Calculated properties

We ran r2SCAN on HSE06 geometries on the magnesium-magnesium pair (Mg_Ti–Mg_Ti) in rutile TiO2 in P42/mnm (charge -1, spin 1/2, about C1 symmetry, nucleus: Mg with 6 O at 1.90 to 2.07 Å, part of the defect, 2.07 Å from the atom with the most spin) (remark: this charge is never the stable one; the sign means little, as η is near 1) and found that its quadrupole coupling eQVzz/h of ²⁵Mg is 4.06 MHz.
When the carbon-magnesium pair (C_N–Mg_B) in B1 N1 in F-43m (charge +1, spin 1/2, about C1 symmetry, nucleus: Mg with 3 N at 1.86 to 1.93 Å and 1 C at 1.92 Å, part of the defect, 1.93 Å from the atom with the most spin) is calculated with r2SCAN on HSE06 geometries (remark: probably depends on the cell's size), the quadrupole coupling eQVzz/h of ²⁵Mg is 11.8 MHz and the net spin on the atom (in its Voronoi cell) is 0.015 electrons.
When Cr on Mg's site in MgO in Fm-3m (charge +2, spin 1, about C2h symmetry, nucleus: Mg with 6 O at 2.06 to 2.14 Å, 3.01 Å from the atom with the most spin, mean of 8 alike) is calculated with PBEsol on HSE06 geometries, the quadrupole coupling eQVzz/h of ²⁵Mg is -1.64 MHz and the net spin on the atom (in its Voronoi cell) is 0.003 electrons.
We ran DD-PBE0 on HSE06 geometries on the magnesium-phosphorus pair (Mg_Si–P_C) in 4H-SiC (4H polytype, charge +1, spin 1, on the quasi-cubic site of C and the quasi-cubic site of Si, about Cs symmetry, nucleus: Mg with 4 C at 2.02 to 2.44 Å and 1 P at 2.36 Å, part of the defect, 2.11 Å from the atom with the most spin) and found that its quadrupole coupling eQVzz/h of ²⁵Mg is -12.9 MHz and its net spin on the atom (in its Voronoi cell) is 0.095 electrons.
When the carbon-magnesium pair (C_O–Mg_Hf) in monoclinic HfO2 in P21/c (charge -1, spin 1/2, on the O site with 3 Hf at a mean 2.08 Å, about C1 symmetry, nucleus: Mg with 6 O at 2.10 to 2.30 Å and 1 C at 2.34 Å, part of the defect, 2.34 Å from the atom with the most spin) is calculated with HSE06 hybrid DFT (remark: this charge is never the stable one), the quadrupole coupling eQVzz/h of ²⁵Mg is 4.12 MHz, the field-gradient asymmetry η is 0.33, the net spin on the atom (in its Voronoi cell) is 0.011 electrons, the net p spin on the atom (in its PAW sphere) is 0.001 electrons and the net d spin on the atom (in its PAW sphere) is 0.001 electrons.